DFT results

DFT-PBE predicts that Zr3Co2Ni2Si5 (Pmm2, no. 25) (on the lattice of Ti3Co2Ni2Si5) has a mean distance to the nearest neighbour of 2.350 Å and a mean distance from the Zr site to its 10 nearest neighbours of 2.656 Å.